Simulation summary

rhombohedral ScHf2Rh4Zn [R-3m] was studied in GGA-PBEsol (remark: without LO-TO splitting), where its top zone-centre optical mode equals 261 cm^-1.

tetragonal VFeGa [I4mm] was studied in GGA-PBEsol (remark: without LO-TO splitting), where its top zone-centre optical mode equals 362 cm^-1.

orthorhombic Cu2SiS3 [Imm2] was studied in PET-OMat-S+D3(BJ) (machine-learned potential) (remark: without LO-TO splitting), where its top zone-centre optical mode equals 558 cm^-1.

CoAu5In4 [Cm] was studied in r²SCAN (remark: without LO-TO splitting), where its top zone-centre optical mode equals 196 cm^-1.

orthorhombic Ag2GeS2Se [Cmc21] was studied in GGA-PBEsol (remark: without LO-TO splitting), where its top zone-centre optical mode equals 393 cm^-1.

monoclinic SrMnZrN3 [P21/m] was studied in r²SCAN (remark: doubtful; without LO-TO splitting), where its top zone-centre optical mode equals 672 cm^-1.

Pd5Au4Ag2 [P-1] was studied in SevenNet-l3i5 (machine-learned potential) (remark: without LO-TO splitting), where its top zone-centre optical mode equals 152 cm^-1.

SnTaNbO6 [Cm] was studied in MACE-MPA-0 (machine-learned potential) (remark: without LO-TO splitting), where its top zone-centre optical mode equals 801 cm^-1.